Calculated properties

| Formula | Symmetry | System | Method | Density of states within about 0.4 eV of the Fermi level [states/eV per atom] |
|---|---|---|---|---|
| B6N3P2As | P3m1, trigonal | neutral N_P defect (site 2 of 2), supercell size: 48 atoms | LDA | 0.041 |
| ScPd7P2 | I4/mmm | Pt substituting for Pd (10-fold site), 1 in 35 | HSE06 | 0.288 |
| CuNi4Ti | F-43m, cubic | - | LDA | 0.750 |
| Ge6SiC | P1, triclinic | neutral v_Ge defect (site 6 of 6), supercell size: 32 atoms | PBEsol | 0.239 |
| RuV8 | I4/mmm, tetragonal | - | r2SCAN-L | 1.247 |
| W4TaGe2Si8 | I4/mmm, tetragonal | Al_Si defect (site 2 of 4), with 6.25% aluminum | AM05 | 0.213 |
| PtY8Ge3Te4 | R-3m, rhombohedral | - | TM | 0.415 |
| GaIn3MgBa | P3m1, trigonal | - | LDA | 0.499 |